DFT results

Within HSE06, the Mg-W pair (Mg_Hf–W_Hf) in m-hafnium(IV) oxide (ground-state configuration in each charge state) (remark: not checked against measurements) is found to have a change in formation energy at a hydrostatic volume change of -1.5% (charge 0) of -123 meV, a change in formation energy at a hydrostatic volume change of +1.5% (charge 0) of 109 meV, a change in formation energy at -2% biaxial strain in the (001) plane (charge 0) of -283 meV, a change in formation energy at +2% biaxial strain in the (001) plane (charge 0) of 157 meV, a change in formation energy at -1% strain under uniaxial stress along [100] (charge 0) of -30 meV and a change in formation energy at +1% strain under uniaxial stress along [100] (charge 0) of 27 meV. The Sc-Y pair (Sc_Hf–Y_Hf) in hafnium zirconate (HfZrO4) (Pc, No. 7) (ordered phase of the alloy, minimum-energy defect configuration at each q) was studied in HSE06 (remark: the pair may not be bound; not checked against measurements), where its change in formation energy at a hydrostatic volume change of -1.5% (charge -2, Fermi level at the valence band top) equals 174 meV, its change in formation energy at a hydrostatic volume change of +1.5% (charge -2, Fermi level at the valence band top) equals -163 meV, its change in formation energy at -2% biaxial strain in the (001) plane (charge -2, Fermi level at the valence band top) equals 247 meV, its change in formation energy at +2% biaxial strain in the (001) plane (charge -2, Fermi level at the valence band top) equals -236 meV, its change in formation energy at -1% strain under uniaxial stress along [100] (charge -2, Fermi level at the valence band top) equals -12 meV and its change in formation energy at +1% strain under uniaxial stress along [100] (charge -2, Fermi level at the valence band top) equals 10 meV. The Be-N pair (Be_Si–N_C) in 4H-carborundum (ground-state configuration in each charge state) was studied in HSE06 (remark: not checked against measurements), where its change in formation energy at a hydrostatic volume change of -1.5% (charge 0) equals -81 meV, its change in formation energy at a hydrostatic volume change of +1.5% (charge 0) equals 72 meV, its change in formation energy at -2% biaxial strain in the (001) plane (charge 0) equals -292 meV, its change in formation energy at +2% biaxial strain in the (001) plane (charge 0) equals 171 meV, its change in formation energy at -1% strain under uniaxial stress along [100] in the most favourable orientation (charge 0) equals -71 meV and its change in formation energy at +1% strain under uniaxial stress along [100] in the most favourable orientation (charge 0) equals 19 meV. Within HSE06, the F-S pair (F_N–S_N) in gallium mononitride (GaN) (ground-state configuration in each charge state) (remark: not checked against measurements) is found to have a change in formation energy at a hydrostatic volume change of -1.5% (charge +1, Fermi level at the valence band top) of 348 meV, a change in formation energy at a hydrostatic volume change of +1.5% (charge +1, Fermi level at the valence band top) of -342 meV, a change in formation energy at -2% biaxial strain in the (001) plane (charge +1, Fermi level at the valence band top) of 617 meV, a change in formation energy at +2% biaxial strain in the (001) plane (charge +1, Fermi level at the valence band top) of -536 meV, a change in formation energy at -1% strain under uniaxial stress along [100] in the most favourable orientation (charge +1, Fermi level at the valence band top) of 54 meV and a change in formation energy at +1% strain under uniaxial stress along [100] in the most favourable orientation (charge +1, Fermi level at the valence band top) of -144 meV. Within HSE06, the Ca-H pair (Ca_Zr–H_i) in monoclinic zirconium(IV) oxide (P2_1/c, No. 14) (ground-state configuration in each charge state) (remark: the pair may not be bound; not checked against measurements) is found to have a change in formation energy at a hydrostatic volume change of -1.5% (charge -3, Fermi level at the valence band top) of 239 meV, a change in formation energy at a hydrostatic volume change of +1.5% (charge -3, Fermi level at the valence band top) of -187 meV, a change in formation energy at +2% biaxial strain in the (001) plane (charge -3, Fermi level at the valence band top) of -516 meV, a change in formation energy at -1% strain under uniaxial stress along [100] (charge -3, Fermi level at the valence band top) of 173 meV and a change in formation energy at +1% strain under uniaxial stress along [100] (charge -3, Fermi level at the valence band top) of -172 meV. Within HSE06, the Ga-H pair (Ga_Al–H_i) in α-aluminum(III) oxide (R-3c, No. 167) (ground-state configuration in each charge state) (remark: not checked against measurements) is found to have a change in formation energy at a hydrostatic volume change of -1.5% (charge -1, Fermi level at the valence band top) of 191 meV, a change in formation energy at a hydrostatic volume change of +1.5% (charge -1, Fermi level at the valence band top) of -189 meV, a change in formation energy at -2% biaxial strain in the (001) plane (charge -1, Fermi level at the valence band top) of 650 meV, a change in formation energy at +2% biaxial strain in the (001) plane (charge -1, Fermi level at the valence band top) of -839 meV, a change in formation energy at -1% strain under uniaxial stress along [100] in the most favourable orientation (charge -1, Fermi level at the valence band top) of 109 meV and a change in formation energy at +1% strain under uniaxial stress along [100] in the most favourable orientation (charge -1, Fermi level at the valence band top) of -152 meV. Ni replacing Ga (Ni_Ga) in gallium monophosphide (GaP) (ground-state configuration in each charge state) was studied in HSE06 (remark: not checked against measurements), where its change in formation energy at a hydrostatic volume change of -1.5% (charge -1, Fermi level at the valence band top) equals -35 meV, its change in formation energy at a hydrostatic volume change of +1.5% (charge -1, Fermi level at the valence band top) equals 31 meV, its change in formation energy at -2% biaxial strain in the (001) plane in the most favourable orientation (charge -1, Fermi level at the valence band top) equals -172 meV, its change in formation energy at +2% biaxial strain in the (001) plane in the most favourable orientation (charge -1, Fermi level at the valence band top) equals -140 meV, its change in formation energy at -1% strain under uniaxial stress along [110] in the most favourable orientation (charge -1, Fermi level at the valence band top) equals -89 meV and its change in formation energy at +1% strain under uniaxial stress along [110] in the most favourable orientation (charge -1, Fermi level at the valence band top) equals -57 meV. The B-Hf pair (B_Si–Hf_Si) in beta-trisilicon tetranitride (P6_3/m, No. 176) (ground-state configuration in each charge state) was studied in HSE06 (remark: not checked against measurements), where its change in formation energy at a hydrostatic volume change of -1.5% (charge -1, Fermi level at the valence band top) equals 113 meV, its change in formation energy at a hydrostatic volume change of +1.5% (charge -1, Fermi level at the valence band top) equals -117 meV, its change in formation energy at -2% biaxial strain in the (001) plane (charge -1, Fermi level at the valence band top) equals 90 meV, its change in formation energy at -1% strain under uniaxial stress along [100] in the most favourable orientation (charge -1, Fermi level at the valence band top) equals -32 meV and its change in formation energy at +1% strain under uniaxial stress along [100] in the most favourable orientation (charge -1, Fermi level at the valence band top) equals -115 meV. Within HSE06, the Fe-Ge pair (Fe_Ga–Ge_Ga) in monoclinic gallium sesquioxide (ground-state configuration in each charge state) (remark: the supercell may bias an open shell's anisotropy; not checked against measurements) is found to have a change in formation energy at a hydrostatic volume change of -1.5% (charge 0) of 64 meV, a change in formation energy at a hydrostatic volume change of +1.5% (charge 0) of -66 meV, a change in formation energy at -2% biaxial strain in the (001) plane (charge 0) of 136 meV, a change in formation energy at +2% biaxial strain in the (001) plane (charge 0) of -160 meV, a change in formation energy at -1% strain under uniaxial stress along [100] (charge 0) of 17 meV and a change in formation energy at +1% strain under uniaxial stress along [100] (charge 0) of -18 meV. The Si-vacancy pair (Si_Al–V_As) in aluminium arsenide (AlAs) (ground-state configuration in each charge state) was studied in HSE06 (remark: not checked against measurements), where its change in formation energy at a hydrostatic volume change of -1.5% (charge 0) equals -182 meV, its change in formation energy at a hydrostatic volume change of +1.5% (charge 0) equals 158 meV, its change in formation energy at +2% biaxial strain in the (001) plane in the most favourable orientation (charge 0) equals 166 meV and its change in formation energy at +1% strain under uniaxial stress along [110] in the most favourable orientation (charge 0) equals -11 meV. Ca on Al's site next to Zn on Al's site in wurtzite AlN (P63mc) (in its lowest form at each charge) was studied in HSE06 (remark: not checked against measurements), where its change in formation energy at a hydrostatic volume change of -1.5% (charge -1, Fermi level at the valence band top) equals 317 meV, its change in formation energy at a hydrostatic volume change of +1.5% (charge -1, Fermi level at the valence band top) equals -314 meV, its change in formation energy at -2% biaxial strain in the (001) plane (charge -1, Fermi level at the valence band top) equals 900 meV, its change in formation energy at +2% biaxial strain in the (001) plane (charge -1, Fermi level at the valence band top) equals -962 meV, its change in formation energy at -1% strain under uniaxial stress along [100] in the most favourable orientation (charge -1, Fermi level at the valence band top) equals 164 meV and its change in formation energy at +1% strain under uniaxial stress along [100] in the most favourable orientation (charge -1, Fermi level at the valence band top) equals -174 meV. Within HSE06, Re on Mg's site in MgO (Fm-3m) (in its lowest form at each charge) (remark: the supercell may bias an open shell's anisotropy; not checked against measurements) is found to have a change in formation energy at a hydrostatic volume change of -1.5% (charge +1, Fermi level at the valence band top) of 58 meV, a change in formation energy at a hydrostatic volume change of +1.5% (charge +1, Fermi level at the valence band top) of -53 meV, a change in formation energy at -2% biaxial strain in the (001) plane in the most favourable orientation (charge +1, Fermi level at the valence band top) of 159 meV, a change in formation energy at +2% biaxial strain in the (001) plane in the most favourable orientation (charge +1, Fermi level at the valence band top) of -86 meV, a change in formation energy at -1% strain under uniaxial stress along [110] in the most favourable orientation (charge +1, Fermi level at the valence band top) of 52 meV and a change in formation energy at +1% strain under uniaxial stress along [110] in the most favourable orientation (charge +1, Fermi level at the valence band top) of 11 meV.